{"compound": "NbRh2Al", "space_group": "P4/mmm", "system": "(110) surface, d_slab = 4.1 Å", "method": "LDA", "density of states within about 0.2 eV of the Fermi energy [states/eV per atom]": 0.981}
{"compound": "BaMg2Zn2Ge2", "space_group": "R-3m", "system": "(11-20) surface, d_slab = 11.2 Å", "method": "r2SCAN", "density of states within about 0.2 eV of the Fermi energy [states/eV per atom]": 0.235}
{"compound": "Pd2NiTe4", "space_group": "C2/m", "system": "(010) surface, 10.2 Å film", "method": "PBEsol", "density of states within about 0.2 eV of the Fermi energy [states/eV per atom]": 0.594}
{"compound": "IrCu", "system": "thin (100)-oriented layer, approx. thickness: 11 Å, orientation: {111} (parent cubic basis), substitution: Al for outermost Cu", "method": "LDA", "density of states within about 0.2 eV of the Fermi energy [states/eV per atom]": 0.880}
{"compound": "RuFe2Al3", "space_group": "P4/mmm", "method": "HISS", "density of states within about 0.2 eV of the Fermi energy [states/eV per atom]": 0.258, "spin polarization near E_F [%]": -9.40, "maximum site-projected spin moment [μB]": 2.635}
{"compound": "AuSn2", "space_group": "C2/c", "method": "LDA", "density of states within about 0.2 eV of the Fermi energy [states/eV per atom]": 0.423}
{"compound": "LaNi2Si2", "space_group": "P4/nmm", "method": "r2SCAN", "density of states within about 0.2 eV of the Fermi energy [states/eV per atom]": 0.601}
{"compound": "Ti5O2", "space_group": "C2/c", "system": "(001) surface, d_slab = 8.0 Å", "method": "r2SCAN", "density of states within about 0.2 eV of the Fermi energy [states/eV per atom]": 0.803}
{"compound": "Al2C", "space_group": "P-3m1", "method": "PBEsol", "density of states within about 0.2 eV of the Fermi energy [states/eV per atom]": 0.149}
{"compound": "Ru2PtCuAl2", "space_group": "P4/mmm", "system": "(110) surface, 8.5 Å film", "method": "r2SCAN", "density of states within about 0.2 eV of the Fermi energy [states/eV per atom]": 0.883}
{"compound": "TiNb2Ru3", "space_group": "P4/mmm", "system": "(110) surface, d_slab = 10.7 Å", "method": "r2SCAN+SOC", "density of states within about 0.2 eV of the Fermi energy [states/eV per atom]": 0.802}
{"compound": "Mg4Pd2Ag3", "space_group": "P-3m1", "system": "(10-10) surface, d_slab = 7.8 Å", "method": "r2SCAN", "remark": "doubtful", "density of states within about 0.2 eV of the Fermi energy [states/eV per atom]": 0.344}
{"compound": "B2 VTc", "system": "(110) surface, d_slab = 10.6 Å", "method": "LDA", "density of states within about 0.2 eV of the Fermi energy [states/eV per atom]": 0.785}
{"compound": "LaYAgCu", "system": "thin (110)-oriented layer, thickness ≈ 8 Å, Cd substituted for the outermost Ag", "method": "HSE12s", "remark": "doubtful", "density of states within about 0.2 eV of the Fermi energy [states/eV per atom]": 0.800}
{"compound": "WAg", "space_group": "Cmme", "system": "(100) surface, 6.3 Å film", "method": "r2SCAN", "density of states within about 0.2 eV of the Fermi energy [states/eV per atom]": 0.548}
{"compound": "CoCu2", "space_group": "Fm-3m", "system": "(111) surface, 9.4 Å film", "method": "PBEsol", "density of states within about 0.2 eV of the Fermi energy [states/eV per atom]": 1.617, "spin polarization near E_F [%]": -74.21, "maximum site-projected spin moment [μB]": 1.574}
{"compound": "HfVGe", "space_group": "P4/nmm", "system": "(001) surface, d_slab = 7.2 Å", "method": "r2SCAN+SOC", "density of states within about 0.2 eV of the Fermi energy [states/eV per atom]": 1.394}
{"compound": "Ca4Pt2Pd", "system": "thin (0001)-oriented layer, ca. 8 Å thick, in the ordered crystal's own setting", "method": "PBEsol", "density of states within about 0.2 eV of the Fermi energy [states/eV per atom]": 0.348}
{"compound": "SrPd5Bi2", "space_group": "Immm", "system": "(001) surface, d_slab = 11.5 Å", "method": "optB86b-vdW", "density of states within about 0.2 eV of the Fermi energy [states/eV per atom]": 0.740}
{"compound": "LaYAl2", "space_group": "P4/mmm", "method": "r2SCAN+rVV10", "density of states within about 0.2 eV of the Fermi energy [states/eV per atom]": 0.392, "mean Fermi velocity ⟨v_F⟩ [10⁵ m/s]": 5.047}
{"compound": "TiIrAl2", "system": "thin (100)-oriented layer, thickness ≈ 8 Å, Si substituted for the outermost Al", "method": "PBEsol", "density of states within about 0.2 eV of the Fermi energy [states/eV per atom]": 0.626}
{"compound": "ScHfAg", "space_group": "Pnma", "system": "(100) surface, d_slab = 9.5 Å", "method": "r2SCAN+D3(BJ)-ATM", "density of states within about 0.2 eV of the Fermi energy [states/eV per atom]": 1.069}
{"compound": "FeNi5", "space_group": "P4/mmm", "system": "(110) surface, d_slab = 3.5 Å", "method": "r2SCAN", "density of states within about 0.2 eV of the Fermi energy [states/eV per atom]": 1.095, "spin polarization near E_F [%]": -65.81, "maximum site-projected spin moment [μB]": 3.334}
{"compound": "Mg8La", "space_group": "I4/mmm", "method": "r2SCAN", "density of states within about 0.2 eV of the Fermi energy [states/eV per atom]": 0.388}